{"compound": "GaInZnO4", "space_group": "R3m", "system": "F_O, on the 3a site with 1 Ga + 3 Zn neighbours at a mean 1.98 Å", "method": "r2SCAN with HSE06 band edges", "remark": "a further charge may be stable; this method missed its lab check", "highest stable defect charge state [e]": 1, "lowest stable charge state q [e]": 0.00}
{"compound": "amorphous Al2O3 with 7.2 OH per nm²", "system": "reaction C2H5O* + H2 → EtOH + H* at a full inhibitor layer of ethanol (bound by EtOH + OH* → C2H5O* + H2O; 5.4 per nm²), 1.11 nm² cell", "method": "r2SCAN+rVV10", "remark": "this method missed its lab check on layers' densities and losses; one patch of a glass that a learned potential made; the reference surface relaxed to a lower form; the slab has a lower form", "ΔE‡ (from the adsorbed state) [eV]": 1.47, "ETS relative to the separated reactants [eV]": 1.39, "E(adsorbed products) − E(separated reactants) [eV]": 1.32, "reaction energy between isolated reactants and isolated products [eV]": 2.09, "byproduct desorption energy, E_des [eV]": 0.77}
{"compound": "clean monoclinic WO3(001)", "system": "ordered monolayer of the phosphonic acid C12H11O3P (R-PO(OH)2 → RPO3H* + H*, R = biphenyl-4-yl, H* on a surface anion)", "method": "optB88-vdW on rev-vdW-DF2 geometries", "remark": "this kind of calculation missed its lab check; at one density or more, protons moved, so the layer isn't quite the equation's product", "grafting density σ with the lower energy per molecule (tested at 1.84 and 3.69) [molecules/nm²]": 3.69}
{"compound": "reactant complex of the gas-phase insertion TiCpCl3 + SiCl2 → Ti(SiCl3)CpCl2", "system": "singlet", "method": "r2SCAN-D4//ωB97X-D3(BJ)", "remark": "not checked against measurements", "298 K enthalpy referenced to the isolated reactants [kJ mol⁻¹]": -29.3}
{"compound": "non-crystalline In–Ga–Zn oxide with [In]:[Ga]:[Zn] = 2:1:2", "system": "O atom (bonded to 1 In and 2 Zn; to 2 In and 1 Zn without the defect; 3.25 Å from the defect) at an O vacancy holding one H (charge -1; as H on metal; the missing O was bonded to 1 In, 1 Ga and 2 Zn; nearest metals Ga at 1.5 Å, In at 1.9 Å, Zn at 2.2 Å, In at 3.0 Å and In at 3.6 Å)", "method": "HSE06 on r2SCAN geometries", "remark": "such values missed their lab check; a learned potential made the glass; metals trap two of the electrons, and in HSE06 such forms are almost never as stable as charge +1", "C_Q(¹⁷O) [MHz]": -2.58}
{"compound": "amorphous HfO2 with 6.7×10¹⁴ OH/cm²", "system": "reaction O-H* + Si(nPr)(OMe)3 → O-Si(nPr)(OMe)2* + MeOH (Si(nPr)(OMe)3 = trimethoxy(propyl)silane), 1.19 nm² cell, gas at 10 Pa", "method": "transition-state theory on optB88-vdW//r2SCAN+rVV10", "remark": "r2SCAN+rVV10 missed its lab check on sticking probabilities; one patch of a glass that a learned potential made; other bonds change too", "log10 of the net rate per site in s⁻¹ at 150 °C, for this reaction in the absence of competing ones": 2.6, "log10 of the net rate per site in s⁻¹ at 250 °C, for this reaction in the absence of competing ones": 1.8, "log10 of the net rate per site in s⁻¹ at 350 °C, for this reaction in the absence of competing ones": 0.6, "log10 of the net rate per site in s⁻¹ at 450 °C, for this reaction in the absence of competing ones": -0.3}
{"compound": "alpha-Si3N4", "space_group": "P31c", "system": "Li_Si, on the 6c site with 4 N neighbours at a mean 1.74 Å", "method": "DFT (r2SCAN)", "remark": "this charge state isn't settled", "Bader charge of the Li atom in charge state +3 [e]": 0.91, "Bader charge of the Li atom in charge state +2 [e]": 0.89, "Bader charge of the Li atom in charge state 0 [e]": 0.89, "Bader charge of the Li atom in charge state -1 [e]": 0.88, "Bader charge of the Li atom in charge state -3 [e]": 0.87}
{"compound": "t-HfO2:Er (P42/nmc) with 6.25% Er on the cation sublattice and 1.56% charge-compensating V_O on the O sublattice", "system": "clamped to the polar phase's (111) plane at -2% biaxial strain, in its own lowest orientation, one quasi-random Hf30Er2O63 cell", "method": "HSE06 on r2SCAN+rVV10 geometries", "remark": "not checked against measurements; the tetragonal cell is distorted, and is tetragonal only on average; 4f levels left out", "calculated VBM–CBM gap (counting any defect levels) [eV]": 5.99}
{"compound": "a bilayer of WSSe (Se-W-S from the bottom) on MoSe2 in AbA BcB stacking", "system": "sites lettered from the bottom, anions in capitals, strained to a common lattice", "method": "HSE06 on r2SCAN+rVV10 geometries", "remark": "not checked against measurements", "valence-band maximum (VBM) at Γ vs. vacuum above the slab [eV]": -6.072, "VBM weight on layer 1 from the bottom [%]": 14, "VBM weight on layer 2 from the bottom [%]": 86, "vacuum-aligned CBM at fractional position 0.55 along Γ→K (top-side vacuum reference) [eV]": -4.389, "layer-projected weight of the conduction band minimum (CBM) on layer 1 from the bottom [%]": 87, "layer-projected weight of the conduction band minimum (CBM) on layer 2 from the bottom [%]": 13}
{"compound": "adlayer of iPr-amd on Al/Ni-terminated NiAl(110)", "system": "1.64 nm² cell, iPr-amd: N,N'-diisopropylacetamidinate", "method": "rev-vdW-DF2", "work function at a coverage of 0.6 per nm² [eV]": 3.99, "average QTAIM (Bader) charge per adsorbate at 0.6 nm⁻² [e]": -0.93, "work function at a coverage of 1.2 per nm² [eV]": 3.48, "average QTAIM (Bader) charge per adsorbate at 1.2 nm⁻² [e]": -0.97, "work function at a coverage of 1.8 per nm² [eV]": 3.11, "average QTAIM (Bader) charge per adsorbate at 1.8 nm⁻² [e]": -0.98}
{"compound": "gaseous CCl2Br2", "system": "name: dibromodichloromethane", "method": "ωB97M-V//ωB97X-D3(BJ)", "C 2p component of the MO hosting the attached electron after geometry relaxation of the anion [%]": 33, "Br 4p component of the MO hosting the attached electron after geometry relaxation of the anion [%]": 31, "Cl 3p component of the MO hosting the attached electron after geometry relaxation of the anion [%]": 16, "C 2s component of the MO hosting the attached electron after geometry relaxation of the anion [%]": 14, "excess-electron MO fraction outside the free atoms' occupied AO shells (optimized anion) [%]": 5, "r_rms of the extra electron's orbital in the relaxed anion [Å]": 2.0}
{"compound": "Mg-Hf co-doped wurtzite AlN with 8.33% Mg and 8.33% Hf on the cation sites", "system": "(0001) film at +1% biaxial strain, one quasi-random Al40Mg4Hf4N48 cell", "method": "r2SCAN+rVV10", "remark": "not checked against measurements", "piezoelectrically stiffened longitudinal sound velocity along the c axis [km s⁻¹]": 8.96}
{"compound": "Al3Ni2", "space_group": "P-3m1", "system": "C_i", "method": "r2SCAN + defect scattering theory", "remark": "not checked against measurements", "Δρ0,avg/c in the dilute limit [μΩ cm per at.%]": 29.2, "dρ_0,a/dc (c → 0) [μΩ cm per at.%]": 23.4, "Δρ0,c per at.% in the dilute limit [μΩ cm per at.%]": 40.9}
{"compound": "polar orthorhombic (Pca21) ZrO2 with Ce on 6.25% of the cation sites", "system": "(001) film at +1% biaxial strain, one quasi-random Zr30Ce2O64 cell, lowest unconstrained path found for polarization reversal in 32 formula units", "method": "DFT (LDA)", "remark": "not checked against measurements", "activation barrier for ferroelectric switching [meV per formula unit]": 31.0}
{"compound": "Si(NH2)3–N(CH3)SiH3 + H3O⁺(aq) (Si–N acid hydrolysis, SiCN cluster model)", "system": "3 further explicit waters, etchant at 1 mol/L, a second alternative to the lowest path found, associative path", "method": "PBE0-D3(BJ)/SMD//B3LYP-D4", "remark": "this method missed its lab check; ωB97M-V's Si-N barriers are far below those from measured etch rates", "Gibbs free energy barrier at 25 °C (largest rise from the reactants or any preceding minimum) [kJ mol⁻¹]": 64.0}
{"compound": "reaction Ru(chd)(CO)3* → Ru(chd)(CO)2* + CO* on Ru/Si-terminated CsCl-type RuSi(110)", "system": "chd: 1,3-cyclohexadiene", "method": "RPBE//rev-vdW-DF2", "remark": "this method puts whole depositions too far uphill", "reaction energy for separately adsorbed reactants and products [eV]": -1.33}
{"compound": "conversion of adsorbed CH3CH(CH3)NC and adsorbed oxygen into adsorbed CH3CH(CH2)NC and adsorbed OH on Ni(111)", "method": "optB88-vdW//rev-vdW-DF2", "remark": "not checked against measurements", "reaction energy for separately adsorbed reactants and products [eV]": 0.63}
{"compound": "Al-doped Rh(111)/bcc Ta(110) coincidence interface", "system": "one solute atom per 0.75 nm², matched at 6:5 surface cells, rotated by 19.5°, Ta strained by -0.4% and -2.4%", "method": "DFT (r2SCAN)", "remark": "this method missed its lab check; an idealized interface, with no sites tried inside the Ta; the host has moments that may be an artifact; the conductor would break within itself first", "change in ideal work of separation per segregant atom, Rice-Wang thermodynamic model, segregant on the Ta fracture surface (negative if embrittling) [eV]": 1.91, "change in the Griffith work of interfacial separation due to the solute (solute on the Ta fracture surface) [J m-2]": 0.41}
{"compound": "gas-phase reaction Hacac → CH3C(O)CHC(CH2)OH + H", "system": "Hacac: acetylacetone (enol)", "method": "r2SCAN+rVV10//PBE0-D3(BJ)", "remark": "not checked against measurements", "enthalpy of reaction at 298 K [kJ mol⁻¹]": 362.9}
{"compound": "non-crystalline In–Ga–Zn oxide with [In]:[Ga]:[Zn] = 2:1:1", "system": "O atom (bonded to 3 In; 3.78 Å from the defect) at an O vacancy holding two H (charge 0; as two H on metals; the missing O was bonded to 3 In and 1 Zn; nearest metals In at 2.0 Å, In at 2.2 Å, In at 2.3 Å, Zn at 3.1 Å and Ga at 3.6 Å)", "method": "DFT (r2SCAN)", "remark": "such values missed their lab check; a learned potential made the glass", "C_Q(¹⁷O) [MHz]": 5.18, "electric-field-gradient (EFG) asymmetry η": 0.81}
{"compound": "perovskite SrTiO3 with 1 Zr for Ti in 4 formula units", "system": "(001) film at +2% biaxial strain, space group P1", "method": "r2SCAN+rVV10", "remark": "not checked against measurements; for one orientation of the dopants", "strain energy with respect to the stress-free structure [meV per formula unit]": 48.8, "mean biaxial stress (negative if compressive) [GPa]": 4.6}
{"compound": "Si", "system": "Nb_Si, charge -1, 2 unpaired electrons, no free-carrier scattering", "method": "r2SCAN + T-matrix and Boltzmann transport", "remark": "this method missed its lab check on dopants that give free carriers; leaves out scattering by the defect's spin or reorientation; rough, as it's largely extrapolated to long waves", "κL at 300 K with 1 × 10²¹ defects/cm³ [W m-1 K-1]": 24.1}
{"compound": "gas-phase silylation Rh(acac)(cod) + Si2H6 → Rh(SiH3)(cod) + SiH3OC(CH3)(CHC(CH3)(O))", "system": "acac: acetylacetonate, cod: 1,5-cyclooctadiene", "method": "r2SCAN-D4//ωB97X-D3(BJ)", "remark": "not checked against measurements", "ΔH_rxn at 298 K [kJ mol⁻¹]": 116.2}
{"compound": "gas-phase dissociative ionization e⁻ + SnMe2(SiH3) → SnMe2⁺ + SiH3 + 2 e⁻", "method": "B2GP-PLYP-D3(BJ)//ωB97X-D3(BJ)", "remark": "not checked against measurements", "0 K thermochemical threshold energy [eV]": 9.28}